## Ta7ErO19 [P-6c2], W incorporated on the Ta sublattice
the study of a defect in HSE06 (on r2SCAN's structures) results
remark: 4f levels left out
E_A − E_VBM of the defect (HSE06): 4.04 eV
distance of the deepest charge transition level from the closer band edge, calculated with HSE06: 1.45 eV
impurity donor depth below the bottom of the conduction band with the HSE06 hybrid functional: 1.45 eV